{"formula": "CuCd2Se2I", "sg": "P3m1", "xc": "r2SCAN", "modulus of rigidity (G) [GPa]": 14, "Young's modulus E [GPa]": 39}
{"formula": "SiAs₃", "sg": "R3̄m", "xc": "r2SCAN", "mass density [g/cm³]": 4.02, "formation energy ΔEcp relative to the most competing phases [meV atom⁻¹]": 36, "energy of cohesion [eV per atom]": 3.37}
{"formula": "GeMoO₄", "sg": "C2/m", "xc": "r2SCAN", "net magnetic moment μ [μB per atom]": 0.00}
{"formula": "Ti₃Bi", "sg": "Pm3̄n", "xc": "r2SCAN", "bulk modulus B [GPa]": 109}
{"formula": "zircon ScVO₄", "xc": "DD-RSH-CAM", "calculated excess of the smallest direct bandgap over the fundamental bandgap at the DD-RSH-CAM level [eV]": 0.00}
{"formula": "InGa3Hf6N6Cl6", "sg": "P-3", "xc": "r2SCAN+rVV10", "enthalpy of formation [eV per atom]": -1.73}
{"formula": "ThSb2O7", "sg": "Imma", "xc": "HSE06", "calculated electronic band gap [eV]": 3.56}
{"formula": "TiV₉W₂Si₄", "sg": "P4̄m2", "xc": "r2SCAN", "modulus of rigidity (G) [GPa]": 100, "Young's modulus E [GPa]": 260}
{"formula": "Fe₅O₇", "sg": "F4̄3m", "xc": "r2SCAN+U", "modulus of rigidity (G) [GPa]": 50, "Young's modulus E [GPa]": 134}
{"formula": "Ca₂HgAsP", "sg": "Cmc2₁", "xc": "r2SCAN+rVV10", "mass density [g/cm³]": 5.39, "formation energy ΔEcp relative to the most competing phases [meV atom⁻¹]": 20, "energy of cohesion [eV per atom]": 3.37}
{"formula": "RhSbSe", "sg": "Pbca", "case": "wavelength: 980, thickness: 1000, diameter: 20, bias: 1, gap: HSE06, bands: hse06", "xc": "a photodiode's simulation (drift-diffusion, with HSE06's gap and carriers and r2SCAN's spectrum)", "photodiode quantum efficiency (QE) at 980 nm [%]": 0.00, "efficiency-bandwidth product [GHz]": 0.00}
{"formula": "Th₅As₄Se", "sg": "I4/m", "xc": "PBEsol", "net magnetic moment μ [μB per atom]": 0.00}
{"formula": "NiZnAl₄ (210)", "sg": "P4/nbm", "case": "spin-restricted", "xc": "r2SCAN", "surface energy [J/m²]": 1.23}
{"formula": "Se₃S", "sg": "P3₁21", "case": "temperature: 600, bands: hse06, doping: 19", "xc": "r2SCAN's bands fitted to HSE06's (with spin-orbit coupling)", "band gap Eg used in the calculation (HSE06 including spin–orbit interaction, overlap counted as negative) [eV]": 1.89}
{"formula": "InGa₆N₇", "sg": "I4̄m2", "case": "temperature: 300", "xc": "HSE06", "lattice thermal cond. κ_latt ∥ c (T = 300 K, HSE06, Boltzmann eq.) [W/(m·K)]": 63.95}
{"formula": "Mg3VS4", "sg": "R-3m", "xc": "r2SCAN+rVV10", "mass density [g/cm³]": 3.07, "formation energy ΔEcp relative to the most competing phases [meV atom⁻¹]": 34, "energy of cohesion [eV per atom]": 4.41}
{"formula": "BiSbSe4", "sg": "Cm", "xc": "HSE06", "calculated minimum direct energy gap [eV]": 1.26}
{"formula": "CaYAl₆", "sg": "P4/mmm", "xc": "r2SCAN", "calculated electronic band gap [eV]": 0.00}
{"formula": "KMo₂O₄", "sg": "P1", "case": "temperature: 900, bands: hse06, carriers: electrons, doping: 19", "xc": "perturbation theory (r2SCAN)", "AMSET input high-frequency relative permittivity": 15.8}
{"formula": "AgRh₂Ir₃Sb₄Te₈", "sg": "P3̄", "xc": "r2SCAN+rVV10", "cell volume per atom [Å³ per atom]": 23.0}
{"formula": "KGaSi7Te12", "sg": "P1", "case": "temperature: 300", "xc": "Boltzmann equation in r2SCAN", "r2SCAN direction-averaged lattice thermal conductivity κL at room temperature [W/(m·K)]": 0.34, "smallest eigenvalue of the κL tensor at room temperature (r2SCAN-BTE) [W/(m·K)]": 0.31, "lattice thermal conductivity anisotropy ratio κ_max/κ_min at room temperature (BTE, r2SCAN)": 1.27, "mean phonon Γ/ω at room temperature (r2SCAN BTE) [%]": 3.52, "proportion of κL due to wave-like phonon tunnelling at room temperature (Boltzmann equation, r2SCAN) [%]": 24.21}
{"formula": "Be3PtTe4", "sg": "P42/mmc", "xc": "HSE06", "calculated electronic band gap [eV]": 1.77}
{"formula": "SrTa2O6", "sg": "Pnma", "case": "(201) surface", "xc": "r2SCAN", "surface energy [J/m²]": 0.97}
{"formula": "LiVS₂", "sg": "P31m", "case": "spin-restricted", "xc": "r2SCAN+rVV10", "enthalpy of formation [eV per atom]": -1.31}